Simulation summary

Within PET-OMat-S (machine-learned potential), Zn4CsP2As (space group P4/mmm) is found to have an elastic constant C44 of 13.75 GPa, a Voigt-Reuss-Hill Poisson ratio ν_VRH of 0.259, a longitudinal sound velocity v_l (polycrystalline) of 3.796 km s⁻¹, a v_t (polycrystal) of 2.166 km s⁻¹ and a Debye temperature Θ_D from the average sound velocity of 252.3 K.